First-principles data

Mn2Fe3 [C2/m] by MEAM (force field) → G_H 72.49 GPa, Young's modulus E in the Hill approximation 188.4 GPa, Poisson's ratio from the Hill-averaged bulk and shear moduli 0.300, longitudinal wave velocity of the polycrystalline aggregate 5.730 km/s, v_t (polycrystal) 3.065 km/s, θ_D^el 445.9 K
Sc5Sb3AsS [Imm2] by MACE-MPA-0 (machine-learned potential) → G_H 41.91 GPa, Young's modulus E in the Hill approximation 104.3 GPa, highest zone-center phonon frequency of the computed cell 235.9 1/cm, energy relative to the composition-weighted average of Sc5As4S and Sc5Sb4S in their Immm forms 25.45 meV atom⁻¹, Poisson's ratio from the Hill-averaged bulk and shear moduli 0.244, longitudinal wave velocity of the polycrystalline aggregate 4.974 km/s
SrCa2Au [P4mm] by PET-MAD-S 1.6 (machine-learned potential) → G_H 15.37 GPa, Young's modulus E in the Hill approximation 38.64 GPa, elastic tensor component C11 57.44 GPa, elastic tensor component C12 10.07 GPa, elastic tensor component C13 16.11 GPa, elastic tensor component C33 40.33 GPa
CoPTe [P21/c] by DFT-PBEsol → G_H 90.90 GPa, Young's modulus E in the Hill approximation 222.6 GPa, Poisson's ratio from the Hill-averaged bulk and shear moduli 0.224, longitudinal wave velocity of the polycrystalline aggregate 5.929 km/s, v_t (polycrystal) 3.535 km/s, θ_D^el 457.1 K
MgHg4STe4 [Imm2] by PET-OMat-S (machine-learned potential) → G_H 13.86 GPa, Young's modulus E in the Hill approximation 36.77 GPa, Poisson's ratio from the Hill-averaged bulk and shear moduli 0.326, longitudinal wave velocity of the polycrystalline aggregate 2.834 km/s, v_t (polycrystal) 1.439 km/s, θ_D^el 148.3 K
Ba2SrCd6N6 [P-31m] by PET-MAD-S 1.6 (machine-learned potential) → G_H 50.03 GPa, Young's modulus E in the Hill approximation 126.9 GPa, highest zone-center phonon frequency of the computed cell 426.8 1/cm, energy relative to the composition-weighted average of SrCd2N2 and BaCd2N2 in their P-3m1 forms 9.210 meV atom⁻¹, Poisson's ratio from the Hill-averaged bulk and shear moduli 0.268, longitudinal wave velocity of the polycrystalline aggregate 4.725 km/s
HfZrFe2Cu [Cc] by PET-OMat-S (machine-learned potential) → G_H 42.99 GPa, Young's modulus E in the Hill approximation 117.2 GPa, highest zone-center phonon frequency of the computed cell 274.5 1/cm, energy relative to the composition-weighted average of Zr2Fe2Cu and Hf2Fe2Cu in their C2/c forms 1.637 meV atom⁻¹, Poisson's ratio from the Hill-averaged bulk and shear moduli 0.363, longitudinal wave velocity of the polycrystalline aggregate 4.575 km/s
Pd9Au2Ag [P4/mmm] by PET-OMAD-S (machine-learned potential) → G_H 41.28 GPa, Young's modulus E in the Hill approximation 114.5 GPa, elastic tensor component C11 196.4 GPa, elastic tensor component C12 152.9 GPa, elastic tensor component C13 153.7 GPa, elastic tensor component C33 196.2 GPa
Ta2WMo8 [C2/m] by PET-OMat-S (machine-learned potential) → G_H 103.8 GPa, Young's modulus E in the Hill approximation 272.9 GPa, Poisson's ratio from the Hill-averaged bulk and shear moduli 0.314, longitudinal wave velocity of the polycrystalline aggregate 5.598 km/s, v_t (polycrystal) 2.914 km/s, θ_D^el 383.6 K
Ag2AlGaSe4 [Pc] by PET-OMAD-S (machine-learned potential) → G_H 16.75 GPa, Young's modulus E in the Hill approximation 45.77 GPa, highest zone-center phonon frequency of the computed cell 354.6 1/cm, energy relative to the composition-weighted average of AgAlSe2 and AgGaSe2 in their Pna21 forms 1.506 meV atom⁻¹, Poisson's ratio from the Hill-averaged bulk and shear moduli 0.366, longitudinal wave velocity of the polycrystalline aggregate 3.841 km/s
Ba2MgBi2 [Ibam] by DFT-PBEsol → G_H 14.22 GPa, Young's modulus E in the Hill approximation 36.80 GPa, Poisson's ratio from the Hill-averaged bulk and shear moduli 0.294, longitudinal wave velocity of the polycrystalline aggregate 2.809 km/s, v_t (polycrystal) 1.518 km/s
Hf4AuGeN2 [P-6m2] by MACE-MPA-0 (machine-learned potential) → G_H 57.66 GPa, Young's modulus E in the Hill approximation 153.3 GPa, elastic tensor component C11 208.5 GPa, elastic tensor component C12 96.00 GPa, elastic tensor component C13 128.3 GPa, elastic tensor component C33 239.6 GPa